Calculated properties

crystal  symmetry  case  theory  electronic DOS in a window of about ±0.4 eV centered on the Fermi energy [states/eV per atom]
CaYPd5Ge2  P4/mmm  Al substituting for Ge, 1 in 8  HSE  0.385
Zn9Cu3Mg  #2  neutral Mg on the Zn site (Mg_Zn) (14-fold site), supercell of 26 atoms  HSE  0.238